DFT results

MgAlIn₂ intermetallic in I-4m2, no. 119, (001) plane strained biaxially by -1.5% by DFT-r2SCAN → density of states within about 0.2 eV of the Fermi energy 0.372 states/eV per atom, mean magnitude of the group velocity on the Fermi surface 13.53 10⁵ m/s, ⟨σ_∥⟩ (tension positive) -1.001 GPa
barium silicide (Ba₃Si₅) in P-62m, no. 189, using the Sr₃Si₅ cell parameters by DFT (LDA) → density of states within about 0.2 eV of the Fermi energy 0.350 states/eV per atom
Al₄AsSb₃ in R-3m, no. 166, at 6 GPa by r2SCAN+SOC → density of states within about 0.2 eV of the Fermi energy 0.367 states/eV per atom
C₄Ge₃Si₃ in Imm2, no. 44 by r2SCAN+rVV10 → density of states within about 0.2 eV of the Fermi energy 0.095 states/eV per atom
Au₃Pd intermetallic in P6₃/mmc, no. 194, using the Au₃Cu cell parameters by vdW-DF3-opt1 → density of states within about 0.2 eV of the Fermi energy 0.304 states/eV per atom
BaCd2 in Fd-3m, on the lattice of BaIn2 by LAK → density of states within about 0.2 eV of the Fermi energy 0.939 states/eV per atom
Zr₂MoAg intermetallic in P4/mmm, no. 123 by DFT-HSE06 → density of states within about 0.2 eV of the Fermi energy 0.671 states/eV per atom, mean magnitude of the group velocity on the Fermi surface 4.516 10⁵ m/s
Heusler NbNi₂Sn by GAM → density of states within about 0.2 eV of the Fermi energy 0.639 states/eV per atom, mean magnitude of the group velocity on the Fermi surface 3.771 10⁵ m/s, polarization-averaged intraband plasma energy 4.228 eV, ⟨ρλ⟩ (orientational average) 11.10 10⁻¹⁶ Ω m²
yttrium platinum silicide (Y₂Pt₃Si) in R-3m, no. 166 by DFT (LDA) → density of states within about 0.2 eV of the Fermi energy 0.390 states/eV per atom
NiCu intermetallic in Pmma, no. 51 by AM05 → density of states within about 0.2 eV of the Fermi energy 1.288 states/eV per atom, mean magnitude of the group velocity on the Fermi surface 2.044 10⁵ m/s
Zr₂TiAu intermetallic in P4/mmm, no. 123 by r2SCAN+rVV10 → density of states within about 0.2 eV of the Fermi energy 0.844 states/eV per atom, mean magnitude of the group velocity on the Fermi surface 2.620 10⁵ m/s
MnAu₅ intermetallic in P-62m, no. 189 by DFT-PBEsol → density of states within about 0.2 eV of the Fermi energy 0.435 states/eV per atom, spin polarization near E_F -30.87 %, largest atomic spin magnetic moment 4.091 μB
VCo₃Al₂ intermetallic in P4/mmm, no. 123 by DFT-r2SCAN → density of states within about 0.2 eV of the Fermi energy 0.580 states/eV per atom, spin polarization near E_F 76.45 %, largest atomic spin magnetic moment 1.034 μB
yttrium nickel mercury germanide (YNiHgGe₂) in I-4m2, no. 119, biaxially strained by +2.25% in the (001) plane, cell otherwise fixed by DFT-PBEsol → density of states within about 0.2 eV of the Fermi energy 0.273 states/eV per atom, E(ε) − E(0) 11.94 meV/atom, ⟨σ_∥⟩ (tension positive) 4.344 GPa
praseodymium gold silicide (PrAuSi) in P6₃mc, no. 186 by PBEsol+U (remark: doubtful: the run may have ended in a false, metastable or unconverged electronic or spin state) → density of states within about 0.2 eV of the Fermi energy 1.405 states/eV per atom, spin polarization near E_F 81.91 %, largest atomic spin magnetic moment 2.319 μB
CdInBiSe in R3m by TASK → density of states within about 0.2 eV of the Fermi energy 0.033 states/eV per atom
TiCr₅ intermetallic in C2/m, no. 12, (010) plane strained biaxially by -1.6% by DFT (LDA) → density of states within about 0.2 eV of the Fermi energy 0.666 states/eV per atom
HfTiTa₄ intermetallic in F-43m, no. 216 by r2SCAN+rVV10+SOC → density of states within about 0.2 eV of the Fermi energy 2.110 states/eV per atom
TiMoRu₃Ir₃ intermetallic in P4mm, no. 99 by HSEsol+SOC → density of states within about 0.2 eV of the Fermi energy 0.642 states/eV per atom
ScPtPd₂ intermetallic in P4/mmm, no. 123, at 15 GPa by WC+SOC → density of states within about 0.2 eV of the Fermi energy 0.709 states/eV per atom, mean magnitude of the group velocity on the Fermi surface 3.645 10⁵ m/s
CuAg₄Sn intermetallic in C2/m, no. 12 by DFT (LDA) → density of states within about 0.2 eV of the Fermi energy 0.275 states/eV per atom
CN₃Ti₄ in I4/mmm, no. 139, using the Zr₄CN₃ cell parameters by DFT (LDA) → density of states within about 0.2 eV of the Fermi energy 0.422 states/eV per atom
CuZnGa in P-62m by LAK → density of states within about 0.2 eV of the Fermi energy 0.201 states/eV per atom
ScAgZn₂ intermetallic in F-43m, no. 216 by HISS → density of states within about 0.2 eV of the Fermi energy 0.331 states/eV per atom, mean magnitude of the group velocity on the Fermi surface 7.527 10⁵ m/s, Hill-averaged shear modulus G_H 32.26 GPa, E_VRH 86.36 GPa, C11 108.3 GPa, C12 79.64 GPa
MoTeS4 in P2/m, +2% biaxial strain in the (100) plane by r2SCAN+rVV10 → density of states within about 0.2 eV of the Fermi energy 0.176 states/eV per atom, spin polarization near E_F 99.87 %, largest atomic spin magnetic moment 1.766 μB, E(ε) − E(0) 9.014 meV/atom, ⟨σ_∥⟩ (tension positive) 3.115 GPa
Ti₅Al intermetallic in Cmmm, no. 65 by DFT-r2SCAN → density of states within about 0.2 eV of the Fermi energy 1.183 states/eV per atom, polarization-averaged intraband plasma energy 2.917 eV, ⟨ρλ⟩ (orientational average) 12.84 10⁻¹⁶ Ω m²
cobalt platinum nitride (Co₃PtN) in Pm-3m, no. 221, (001) plane strained biaxially by -1% by DFT-r2SCAN → density of states within about 0.2 eV of the Fermi energy 0.770 states/eV per atom, spin polarization near E_F -80.30 %, largest atomic spin magnetic moment 1.773 μB, E(ε) − E(0) 2.968 meV/atom, ⟨σ_∥⟩ (tension positive) -4.459 GPa
Ta₃Au intermetallic in Pm-3n, no. 223, using the Hf₃Au cell parameters by rMS-RPBEl → density of states within about 0.2 eV of the Fermi energy 1.512 states/eV per atom
β-BMo, (100) plane strained biaxially by +2.4% by DFT-r2SCAN → density of states within about 0.2 eV of the Fermi energy 0.447 states/eV per atom, mean magnitude of the group velocity on the Fermi surface 6.000 10⁵ m/s, E(ε) − E(0) 22.61 meV/atom, ⟨σ_∥⟩ (tension positive) 14.17 GPa
Ti₂Co₂Cu intermetallic in Immm, no. 71 by DFT-r2SCAN → density of states within about 0.2 eV of the Fermi energy 0.975 states/eV per atom
aluminum telluride (AlTe) in Fm-3m, no. 225, +1.5% axial strain along [001] at fixed cross-section by vdW-DF-C09 → density of states within about 0.2 eV of the Fermi energy 0.454 states/eV per atom, mean magnitude of the group velocity on the Fermi surface 9.494 10⁵ m/s, E(ε) − E(0) 2.038 meV/atom, axial stress under uniaxial loading (tensile positive) 1.504 GPa
WPtCd intermetallic in P4/nmm, no. 129, (001) plane strained biaxially by -3% by SG4 → density of states within about 0.2 eV of the Fermi energy 0.396 states/eV per atom, E(ε) − E(0) 40.31 meV/atom, ⟨σ_∥⟩ (tension positive) -13.37 GPa